DFT results

At the rVV10 level, rhombohedral TiSnPtS<sub>6</sub> (R3, #146) (biaxial ε<sub>∥</sub> = +1.2%, (0001) plane) (remark: doubtful: the cells may differ in a second way, such as a distortion that only some of them made, so their differences needn't come from the stated change; without LO-TO splitting) shows a highest optical phonon frequency at Γ of 314 cm⁻¹. At the r2SCAN level, tetragonal CaCu<sub>2</sub>AlS<sub>4</sub> (I-42m, #121) shows a theoretical density of 3.563 g cm⁻³, a mean nearest-neighbour (NN) spacing of 2.353 Å, an a of 6.311 Å, a lattice parameter c of 7.546 Å and a Cu-site bond length averaged over the 4 nearest neighbours of 2.345 Å. At the DSH level, rhombohedral Sc<sub>2</sub>SbAsO<sub>6</sub> (R3m, #160) (biaxial ε<sub>∥</sub> = +1.6%, (10-10) plane) shows a computed smallest direct gap of 6.282 eV. According to rSCAN, ε-TiO (biaxial ε<sub>∥</sub> = +3%, (0001) plane) has a density of states within about 0.2 eV of the Fermi energy of 0.129 states/eV per atom, a strain-induced change in total energy of 24.75 meV atom⁻¹ and an avg. in-plane stress (+ = tension) of 13.01 GPa.